Calculated properties

Formula, Space group, Case, Functional, Thermopower at 900 K for 10¹⁹ cm⁻³ hole doping within the constant scattering time approximation [μV K⁻¹], "Conductivity mass of holes (p = 10¹⁹ cm⁻³, T = 900 K) [mₑ]", N_v*K* for 10¹⁹ holes/cm³ at T = 900 K, Power factor S²σ at optimal hole doping at 900 K for a relaxation time of 10 fs [μW/(cm K²)], Maximum p-type power factor along the best axis at 900 K (τ = 10 fs) [μW/(cm K²)], p-type power factor anisotropy at 900 K (best-axis peak over worst-axis value at the same doping)
TlBiS4, Ibca, "temperature: 900, bands: hse06, doping: 19", "Boltzmann transport at a constant relaxation time (r2SCAN's bands fitted to HSE06's, with spin-orbit coupling)", 265, 0.28, 1.0, 28.6, 47.6, 12.2
Ag2AuGe2Si3P6, I-42m, "temperature: 900, bands: hse06, doping: 19", "Boltzmann transport at a constant relaxation time (r2SCAN's bands fitted to HSE06's, with spin-orbit coupling)", 458, 0.70, 3.9, 52.7, 56.2, 1.2
ordered Mg0.25Zn0.75Te, I-42m, "temperature: 900, bands: hse06, doping: 19", "Boltzmann transport at a constant relaxation time (r2SCAN's bands fitted to HSE06's, with spin-orbit coupling)", 430, 0.63, 1.9, 33.4, 33.4, 1.0
AgCu3O2, R-3m, "temperature: 900, bands: hse06, doping: 19", "Boltzmann transport at a constant relaxation time (r2SCAN's bands fitted to HSE06's, with spin-orbit coupling)", 585, 2.13, 1.8, 62.6, 76.5, 2.2
Zn4SbAsI2, I-42m, "temperature: 900, bands: hse06, doping: 19", "Boltzmann transport at a constant relaxation time (r2SCAN's bands fitted to HSE06's, with spin-orbit coupling)", 508, 0.78, 3.3, 67.8, 86.6, 2.8
Au3NbTe4, P-43m, "temperature: 900, bands: hse06, doping: 19", "Boltzmann transport at a constant relaxation time (r2SCAN's bands fitted to HSE06's, with spin-orbit coupling)", 389, 0.46, 1.8, 42.4, 42.4, 1.0
ScSiTe3, R-3, "temperature: 900, bands: hse06, doping: 19", "Boltzmann transport at a constant relaxation time (r2SCAN's bands fitted to HSE06's, with spin-orbit coupling)", 420, 0.58, 1.9, 27.5, 31.0, 1.5
Ag2PdO3, R32, "temperature: 900, bands: hse06, doping: 19", "Boltzmann transport at a constant relaxation time (r2SCAN's bands fitted to HSE06's, with spin-orbit coupling)", 624, 3.61, 1.4, 40.5, 58.0, 10.4
YCuTe2, P3m1, "temperature: 900, bands: hse06, doping: 19", "Boltzmann transport at a constant relaxation time (r2SCAN's bands fitted to HSE06's, without spin-orbit coupling)", 430, 0.44, 3.1, 47.0, 52.7, 1.4
SiC, R-3m, "temperature: 900, bands: hse06, doping: 19", "Boltzmann transport at a constant relaxation time (r2SCAN's bands fitted to HSE06's, with spin-orbit coupling)", 384, 0.35, 2.5, 32.9, 34.0, 1.1
SnGeTeSe, P2_1/m, "temperature: 900, bands: hse06, doping: 19", "Boltzmann transport at a constant relaxation time (r2SCAN's bands fitted to HSE06's, with spin-orbit coupling)", 272, 0.37, 1.9, 34.9, 52.7, 4.0